Formula, System, Functional, Remark, Result
cyclo[CH2CH2CH2CH2CHCH]* + * → cyclo[CH2CH2CH2CHCHCH]* + H* over Ru(10-11), -, r2SCAN+rVV10//rev-vdW-DF2, not checked against measurements, reaction energy (each species adsorbed separately) -0.68 eV
Mo(110) with 0.9 I/nm² on the terrace, "etch step *Mo + *I → MoI(g) (the Mo is an adatom, and takes I from the terrace), cell area 1.12 nm²", r2SCAN+rVV10, not checked against measurements, "reaction energy (to the adsorbed products, before desorption) 0.15 eV"